Within r²SCAN, a neutral missing Mo atom (site 2 of 8) in WMo9Ge4Si2 (space group P1, triclinic) (32-atom cell, chemical potentials of the pure elements) is found to have a defect formation energy of 1.18 eV.
Ca3Ag2Zn(100) surface (space group Cmmm, orthorhombic) (12.8 Å thick film) was studied in rev-vdW-DF2, where its work function equals 3.11 eV.
Rb2VCl3F (space group Immm, orthorhombic) was studied in GGA-PBEsol (remark: not the ground state), where its energy of formation equals -1.89 eV/atom.
P substituting for Se in Sn4SeTe3 (space group Cmmm) (1 in 4) was studied in SevenNet-0 (machine-learned potential), where its substitution energy equals 1.03 eV.
In2GeSTe2(110) surface (space group I4mm, tetragonal) (8.9 Å thick film) was studied in GGA-PBEsol (remark: doubtful: the cell's symmetry or starting geometry may have kept it from a lower structure), where its density of states within about 0.2 eV of the Fermi level equals 0.364 states/eV per atom.
LuH2Br (space group R-3m, rhombohedral) was studied in PET-OMAD-S+D3(BJ) (machine-learned potential) (remark: without LO-TO splitting), where its top optical phonon equals 1381 cm-1.
MgPbS2 (space group C2/m, monoclinic) was studied in r²SCAN, where its hole mass (harmonic mean over directions) equals 0.696 m_e.
Zn substituting for Ni (site 1 of 5) in NbCrNi14 (space group P4/mmm, tetragonal) (on 1 of 28 sublattice sites) was studied in r²SCAN, where its density of states within about 0.4 eV of the Fermi level equals 1.008 states/eV per atom, its spin polarisation near the Fermi level equals -34.70 % and its largest spin moment on one atom equals 2.420 μB.
WCoNi2 (space group I4/mmm) was studied in DFT-LDA, where its calculated band gap equals 0.00 eV.
Within r²SCAN, Rb3CrH6(110) surface (space group Fm-3m, cubic) (6.2 Å thick film) is found to have an ionization energy of 3.41 eV.
Within GGA-PBEsol, the (11-20) surface of CoPt2Ni3 (space group P3m1) (7.9 Å film) is found to have a calculated band gap of 0.00 eV.
Within vdW-DF2, neutral H at an interstitial site in CaCu11Si (space group P-1, triclinic) (26-atom cell, chemical potentials of the pure elements) (remark: doubtful: it includes the strain energy of another functional's geometry) is found to have a defect formation energy of 0.51 eV.